Simulation summary

an isolated slab with 8 metal-atom layers built from bulk ferroelectric Pca21 ZrO2 in the (110) orientation (bulk P along [001], H2O surface density of 4 per 37 Å² on each of the two faces) was studied in r2SCAN+rVV10 (remark: not checked against measurements), where its mean bond length of OH bound to 3 cations (at the surface) equals 2.28 Å, its mean Bader charge of OH bound to 3 cations (at the surface) equals -0.70 e, its mean Bader charge of H2O bound to no cations (at the surface) equals 0.00 e, its mean bond length of H2O bound to 1 cation (at the surface) equals 2.26 Å and its mean Bader charge of H2O bound to 1 cation (at the surface) equals -0.01 e.